Rh3 W1 (P63/mmc), Co_Rh center, 1 in 18 by DFT-r2SCAN -> density of states within about 0.4 eV of the Fermi level 0.634 states/eV per atom, spin polarisation near the Fermi level 1.01 %
Ba1 Ge4 Pd4 (I4/m) by MACE-MPA-0 (machine-learned potential) -> volume 20.1 Å³/atom
NiNb2S6 (C2/m), neutral Nb vacancy, 27-atom cell, from the pure elements by DFT-HSE06 (remark: doubtful: it includes the strain energy of another functional's geometry) -> defect formation energy 7.07 eV
Cd4ZnSTeSe3 (C2) by DFT-r2SCAN -> density 5.399 g/cm³, mean distance to the nearest neighbour 2.590 Å, lattice constant a 6.062 Å, lattice constant b 30.48 Å, lattice constant c 6.069 Å, β of the conventional cell 90.16 °